Calculated properties

compound & symmetry & system & method & result \\
\hline
Mg3CdZn2S6 & No. 160 & substitutional O impurity at the S site (site 5 of 6), 1 out of 18 & r2SCAN+D3(BJ) & theoretical largest eigenvalue gap in the neighborhood of the Fermi level 2.343 eV; theoretical occupied-unoccupied gap 2.343 eV \\
Co4FePtNi12 & No. 2 & - & SOGGA11 & net magnetic moment μ 0.94 Bohr magnetons per atom \\